1. cubic CoSi2 (cobalt silicide) in #225, niobium interstitial migration: DFT (r2SCAN) QTAIM (Bader) net atomic charge of Nb at the saddle point 0.81 e, μ(Nb) at the transition state 0 μB, relaxation volume at the saddle point 16.7 Å³, nearest niobium-silicon distance at the transition state 2.39 Å, nearest niobium-cobalt distance at the transition state 2.83 Å
2. substitutional Nb on the Pd site in amorphous Pd80Si20, mean over sites: DFT (r2SCAN) (remark: a learned potential made the glass) net atomic charge of Nb from Bader analysis 1.46 e, atoms-in-molecules (AIM) volume of Nb 13.0 Å³, magnetic moment on Nb 0 μB, nearest-neighbour distance from Nb 2.61 Å
3. substitutional Nb on the Mo site in amorphous MoN, mean over sites: DFT (r2SCAN) (remark: a learned potential made the glass) net atomic charge of Nb from Bader analysis 1.74 e, atoms-in-molecules (AIM) volume of Nb 11.6 Å³, magnetic moment on Nb 0 μB, nearest-neighbour distance from Nb 2.04 Å
4. orthorhombic MoN (molybdenum nitride) in #62, niobium substituting for molybdenum: DFT (r2SCAN) q_Bader(Nb) 1.83 e, magnetic moment on the Nb atom 0 μB, relaxation volume ΔV_rel 1.7 Å³, shortest niobium-nitrogen distance 2.16 Å, shortest niobium-molybdenum distance 2.65 Å
5. orthorhombic RhSi (rhodium silicide) in #62, niobium substituting for rhodium: DFT (r2SCAN) q_Bader(Nb) 1.14 e, magnetic moment on the Nb atom 0 μB, relaxation volume ΔV_rel 6.9 Å³, shortest niobium-silicon distance 2.53 Å, shortest niobium-rhodium distance 2.72 Å